[HSE06 on r²SCAN geometries] amorphous Ga2O3, O atom (bonded to 3 Ga; 3.23 Å from the defect) (the higher in coupling of 2 such) at interstitial H (charge -1; as a hydroxyl; nearest metals Ga at 2.4 Å, Ga at 2.6 Å, Ga at 2.6 Å, Ga at 2.7 Å and Ga at 2.8 Å) (remark: such values missed their lab check; a learned potential made the glass; metals trap two of the electrons; includes a lasting rearrangement of the glass): quadrupole coupling C_Q of ¹⁷O = 6.79 MHz
[DFT (r2SCAN)] amorphous Ga-Zn oxide (Ga:Zn = 1:5), O atom (bonded to 4 Zn; 3.05 Å from the defect) at an O vacancy with one H 2.5 Å away (charge -1; as H on metal; the missing O was bonded to 1 Ga and 3 Zn; the metals nearest to the vacant site are Ga at 1.6 Å, Zn at 1.6 Å, Zn at 1.7 Å, Zn at 2.5 Å and Ga at 3.2 Å) (remark: such values missed their lab check; a learned potential made the glass; metals trap two of the electrons, and in HSE06 such forms are almost never as stable as charge +1): quadrupole coupling C_Q of ¹⁷O = -1.38 MHz, field-gradient asymmetry η = 0.88